Simulation summary

DFT-r2SCAN gives Hf2OsIn (No. 123) (in the unit cell of Hf2FeIn) a compression modulus of 174 GPa. SevenNet-0 (machine-learned potential) gives V6Al2C (No. 71) (remark: doubtful) a compression modulus of 203 GPa. DFT-PBEsol gives BeZn2Se2Te (No. 156) a compression modulus of 64 GPa. PET-OMat-S (machine-learned potential) gives MgMn2Rh3 (P4/mmm) a compression modulus of 142 GPa. DFT-PBEsol gives Hf3NiP (Cmcm) a compression modulus of 143 GPa. DFT-r2SCAN predicts that ordered IrNiGe0.5Si0.5 (No. 99) has a compression modulus of 244 GPa. MACE-MPA-0+D3(BJ) (machine-learned potential) gives ordered In0.5Ga0.5S0.5Se0.5 (No. 186) a compression modulus of 29 GPa. PET-OMat-S (machine-learned potential) predicts that ZrMoSi (No. 139) has a compression modulus of 172 GPa. PET-OMAD-S (machine-learned potential) predicts that Y3In3ZrTe8 (No. 166) has a compression modulus of 27 GPa. DFT-r2SCAN gives Rb2SnH5F (No. 107) a compression modulus of 16 GPa. MACE-MPA-0 (machine-learned potential) predicts that Ce2CuRh5B2 (No. 139) has a compression modulus of 174 GPa. PET-OMAD-S (machine-learned potential) predicts that SrIn (No. 63) has a compression modulus of 27 GPa. DFT-r2SCAN gives Y2Ag5Si2 (No. 123) (in the unit cell of Y2Pd5Si2) a compression modulus of 163 GPa. MACE-MPA-0 (machine-learned potential) predicts that ScTiCoZn (No. 99) has a compression modulus of 99 GPa. PET-OMat-S (machine-learned potential) gives ordered Hg0.25Zn0.75S0.75Te0.25 (No. 160) a compression modulus of 54 GPa. PET-OMat-S (machine-learned potential) predicts that In2BiSe (No. 74) has a compression modulus of 45 GPa.